Computed values

[r2SCAN meta-GGA] monoclinic Cu₃Zr [P2₁/c, monoclinic], without spin polarization: V/N = 14.1 Å³ per atom
[r2SCAN meta-GGA] Pt2IrO6 [Pnnm]: theoretical density = 11.66 g/cm³, energy above the convex hull of competing phases = 21 meV/atom, E_coh = 4.66 eV/atom, DOS at the Fermi level = 0.05 per eV per atom
[derived from DFT (r²SCAN)] rhombohedral Ba₂F₂₄PV₃ [R32, rhombohedral], start: r²SCAN: starting DFT (r2SCAN) gap for G0W0 = 3.47 eV
[r²SCAN+U] monoclinic Ag₂Fe₂O₅Zr [C2/m, monoclinic]: formation energy from the elements = -1.90 eV/atom